Computed values

Within RPBE, N interstitial at the (112)[1-10] symmetric tilt GB in θ-CuAl2 (one solute atom per 0.83 nm²) (remark: not checked against measurements; it's nearly two separate defects in one place; on the faces it's nearly two separate defects; the fracture surfaces are metastable; may depend strongly on the coverage) is found to have a Rice-Wang change in the work of separation per solute atom (negative if embrittling) (solute left where the cleavage finds it) of 0.46 eV.
tin at the coincidence-lattice interface of ruthenium (0001) with the nitrogen-terminated (111) face of TiN (one solute atom per 1.01 nm², matched at 16:13 surface cells, rotated by 13.9°, TiN strained by 0.3% and 0.3%) was studied in r2SCAN (remark: this method missed its lab check; an idealized interface, with no sites tried inside the TiN), where its Rice-Wang change in the work of separation per solute atom (negative if embrittling) (solute on the Ru fracture surface) equals -2.17 eV and its change in the work of separation per area (solute on the Ru fracture surface) equals -0.34 J/m².
Within PBEsol, Ru-for-Co substitution at the Σ5 (310)[001] STGB of fluorite CoSi2 (one solute atom per 0.89 nm²) (remark: not checked against measurements; the fracture surfaces are metastable) is found to have a Rice-Wang change in the work of separation per solute atom (negative if embrittling) (solute left where the cleavage finds it) of 0.16 eV.
substitutional As on the Si site at the Si-terminated NiSi2(111)/Ta-terminated WC-type TaN(0001) coincidence interface (one solute atom per 0.88 nm², matched at 7:12 surface cells, rotated by 10.9°, TaN strained by -1% and -1%) was studied in r2SCAN (remark: this method missed its lab check; an idealized interface, with no sites tried inside the TaN; the host has moments that may be an artifact; the conductor would break within itself first), where its Rice-Wang change in the work of separation per solute atom (negative if embrittling) (solute on the NiSi2 fracture surface) equals -0.77 eV and its change in the work of separation per area (solute on the NiSi2 fracture surface) equals -0.14 J/m².
Zr at the (10-13)[1-210] symmetric tilt grain boundary in hcp Ru (one solute atom per 0.67 nm²) was studied in RPBE (remark: only its sign in r2SCAN was checked against measurements), where its Rice-Wang change in the work of separation per solute atom (negative if embrittling) (solute at its most stable site on either fracture surface) equals -0.50 eV.
Within r2SCAN, Ti at the Cu(111)/Mo(110) coincidence interface (one solute atom per 1.11 nm², matched at 10:8 surface cells, rotated by 5.3°, Mo strained by 0.3% and -1.7%) (remark: this method missed its lab check; an idealized interface, with no sites tried inside the Mo; the conductor would break within itself first) is found to have a Rice-Wang change in the work of separation per solute atom (negative if embrittling) (solute on the Mo fracture surface) of 0.56 eV and a change in the work of separation per area (solute on the Mo fracture surface) of 0.08 J/m².
Within r2SCAN, Y at the Σ5 symmetric tilt grain boundary on the (310) plane with [001] tilt axis in fcc Cu (one solute atom per 0.81 nm²) (remark: only its sign was checked against measurements) is found to have a Rice-Wang change in the work of separation per solute atom (negative if embrittling) (solute left where the cleavage finds it) of 0.27 eV and a change in the work of separation per area (solute left where the cleavage finds it) of 0.05 J/m².
Within PBEsol, Sn at the Σ5 symmetric tilt grain boundary on the (310) plane with [001] tilt axis in fcc Ir (one solute atom per 0.94 nm²) (remark: only its sign in r2SCAN was checked against measurements) is found to have a Rice-Wang change in the work of separation per solute atom (negative if embrittling) (solute at its most stable site on either fracture surface) of -2.01 eV.